An O atom (neighbours Zn at 2.03 Å (which has 4 O), Ga at 2.13 Å (5 O), In at 2.23 Å (6 O), In at 2.29 Å (6 O)) in amorphous InGaZnO4 of low density (5.24 g/cm³) (defect-free, quenched sample 5, 1 eV broadening, energy scale calibrated to ZnO's measured peak) was studied in r2SCAN with a full core hole (remark: such values missed their lab check; a learned potential made the glass), where its X-ray absorption onset E_onset at the O K edge (0.25 Mb criterion) equals 531.59 eV, its absorption-weighted mean photon energy ⟨E⟩ at the O K edge from 528 to 548 eV equals 538.01 eV, its E_peak (O K-edge XAS, peak 1 of 2) equals 534.0 eV and its O K-edge absorption peak energy (2nd of 2 peaks) equals 537.6 eV.